Calculated properties

| Formula | System | Theory | Remark | Solution energy (taking up bixbyite Gd2O3 and giving off monoclinic ZrO2) [eV per Gd] | Change on doping in the vacuum-level step (face near the dopants minus far face) [eV] |
|---|---|---|---|---|---|
| slab model of the orthorhombic Pca21 ZrO2 (010) surface (free-standing, 6 cation layers) | polar axis c, 2×1 cell, bare, doped with 2 Gd for Zr and 1 O vacancy per 54 Å² cell, dopants in the second cation layer | r2SCAN+rVV10 | not checked against measurements; the doped film is only metastable | -0.001 | 0.29 |